First-principles data

1. β-Ga2O3 (010) surface without adsorbates, surface Ga atom (bonded to 3 O, and to Cl of the adsorbate; 0.1 Å below the adsorbate-free surface's top heavy atom; one of 4 alike) beside reacted SiCl4 (split into Cl2Si (on O) and 2 × Cl (on Ga)), θ = 0.73 nm⁻²: PBEsol ΔSCF on r²SCAN+rVV10 geometries (remark: its lab check passed, but had no case like this; the surface is metastable, as it has a lower form; its calibration, in a metal, may not carry over; other products may be lower) Ga 2p3/2 binding energy (referenced to the vacuum level of the adsorbate-free surface, calibrated to one measured line) 1123.32 eV
2. monoclinic ZrO2 (P2_1/c, no. 14), N_O-Y_Zr pair, charge -1, spin 1/2, on the O site with 4 Zr at a mean 2.21 Å, about C1 symmetry, nucleus: O with 3 Zr at 2.14 to 2.21 Å and 1 Y at 2.25 Å, 2.75 Å from the atom with the most spin: HSE06 hybrid DFT (remark: this charge is never the stable one) Np↑ − Np↓ in the atom's PAW sphere 0.019 electrons
3. amorphous phase of InGaZnO4 (3 K/ps quench), In atom (bonded to 5 O; to 6 O without the defect; 3.65 Å from the defect) at an O vacancy with one H 2.2 Å away (charge -1; as H on metal; the missing O was bonded to 1 In, 1 Ga and 2 Zn; the metals nearest to the vacant site are Ga at 1.7 Å, Zn at 1.8 Å, Zn at 2.3 Å, In at 2.4 Å and Zn at 2.9 Å): LAK on r²SCAN geometries (remark: such values missed their lab check, which had only other elements; a learned potential made the glass; metals trap two of the electrons, and in HSE06 such forms are almost never as stable as charge +1) ¹¹⁵In nuclear quadrupole coupling constant (C_Q) -267 MHz
4. protonolysis reaction SiI2(OCH3)2(g) + HI(g) → SiI3OCH3(g) + CH3OH(g): transition-state theory with Eckart tunneling on CCSD(T)//ωB97X-D3(BJ) (remark: the same calculation in ωB97M-V missed its lab check on rates; its basis overbinds saddles with such heavy atoms, so the barrier is probably too low) log10 of the bimolecular rate constant in cm³/(molecule·s) at 100 °C (high-pressure limit) -26.9, log10 of the bimolecular rate constant in cm³/(molecule·s) at 200 °C (high-pressure limit) -24.2, log10 of the bimolecular rate constant in cm³/(molecule·s) at 300 °C (high-pressure limit) -22.4, log10 of the bimolecular rate constant in cm³/(molecule·s) at 400 °C (high-pressure limit) -21.1
5. gaseous InClI, name: chloroiodoindium: binary-encounter-Bethe (BEB) theory on G0W0 levels//ωB97X-D3(BJ) (remark: not checked against measurements) total electron-impact ionization cross section Q_ion(10 eV) 0.155 Å², total electron-impact ionization cross section Q_ion(12 eV) 1.27 Å², total electron-impact ionization cross section Q_ion(15 eV) 3.73 Å², total electron-impact ionization cross section Q_ion(20 eV) 6.98 Å², total electron-impact ionization cross section Q_ion(30 eV) 10.7 Å², total electron-impact ionization cross section Q_ion(50 eV) 13.2 Å²
6. bare zinc-blende ZnS(110), Mo atom (bonded to 2 O and 2 Cl, and to S of the surface) of intact adsorbed MoO2Cl2, θ = 0.82 nm⁻²: r²SCAN ΔSCF on r²SCAN+rVV10 geometries (remark: not checked against measurements; less sure for a transition metal in a compound) initial-state ΔBE of Mo 3d5/2 (reference: Mo bonded to 2 O and 2 Cl in MoO2Cl2 vapor) 0.66 eV
7. GaN, Sc_Ga-N_i pair, charge -1, atom: N with 1 N at 1.45 Å, 2 Ga at 1.80 to 2.17 Å and 1 Sc at 1.99 Å, part of the defect: PBEsol ΔSCF on r²SCAN geometries (remark: such values missed their lab check) ΔEB(N 1s) relative to the perfect crystal -0.96 eV
8. hydroxylated monoclinic (-111) HfO2 with surface densities of 2.3 × 10¹⁴ cm⁻² terminal OH, 2.3 × 10¹⁴ cm⁻² bridging OH and 2.3 × 10¹⁴ cm⁻² H2O, Al atom (in C2H6Al; bonded to 2 C, and to 2 O of the surface) of the adsorbed product of the step O-H* + AlMe3 → O-AlMe2* + CH4, θ = 0.76 nm⁻²: PBEsol ΔSCF on r²SCAN+rVV10 geometries (remark: not checked against measurements; the product may have lower forms) Al 2p3/2 chemical shift referenced to Al bonded to 3 C in trimethylaluminum (TMA) vapor -1.61 eV